Computed values

| Compound | Symmetry | Case | Theory | E_form [eV] |
|---|---|---|---|---|
| BaNi2(PO4)2 | R-3 | neutral Ba vacancy, Ba-rich | r2SCAN+U | 11.83 |
| Sr3TiVO7 | I4mm | neutral Sr vacancy, site 2a at 0 0 0.36, Sr-rich | r2SCAN+U | 5.01 |
| Bi2Cu2O2SeS | P4mm | neutral bismuth vacancy, 1a site (0, 0, 0), Bi-rich conditions | DFT (r2SCAN) | 1.15 |
| ytterbium oxide chloride | R-3m | neutral ytterbium vacancy, ytterbium-rich environment | r2SCAN+rVV10 | 12.93 |
| LuNiO3 | P21/c | neutral Ni vacancy, site 2a at 0 0 0, Ni-rich | r2SCAN+U | 4.01 |
| GaAlAsP | R3m | neutral gallium vacancy, gallium-rich environment | DFT (r2SCAN) | 4.75 |
| 4H-SnS2 | P63mc | neutral S vacancy, site 2a at 0 0 0.12, S-rich | r2SCAN+rVV10 | 2.21 |
| titanite-type CaAlTaO5 | - | neutral calcium vacancy, calcium-rich environment | DFT (r2SCAN) | 10.69 |
| parkerite-type Rh3Bi2Se2 | - | neutral bismuth vacancy, 4i site at (0.48, 0, 0.21), Bi-rich conditions | DFT (r2SCAN) | 1.61 |
| γ-Na2B4O7 | P-1 | neutral B vacancy, site 2i at 0.27 0.11 0.72, B-rich | DFT (r2SCAN) | 8.85 |
| CaP | P-62m | neutral P vacancy, site 4h at 1/3 2/3 0.2, P-rich | DFT (r2SCAN) | 2.34 |
| stannite-type Cu2HgGeS4 | - | neutral copper vacancy, copper-rich environment | DFT (r2SCAN) | 0.56 |
| Ba2AgZn4Ga3 | P-4m2 | neutral zinc vacancy, Wyckoff site 2g, x = 0, y = 0.5, z = 0.88, zinc-rich environment | DFT (r2SCAN) | 0.82 |
| Sr2ZnO3 | Pnma | neutral oxygen vacancy, 4c position, (x, y, z) = (0.02, 0.25, 0.4), oxygen-rich environment | DFT (r2SCAN) | 4.95 |
| Ba3Al2Sn2 | Immm | neutral barium vacancy, under Ba-rich conditions, 4j site with fractional coordinates 0.5, 0, 0.18 | DFT (r2SCAN) | 2.33 |
| Y5Ir3 | P63/mcm | neutral yttrium vacancy, 4d position, fractional coordinates 1/3, 2/3, 0, yttrium-rich environment | DFT (r2SCAN) | 1.81 |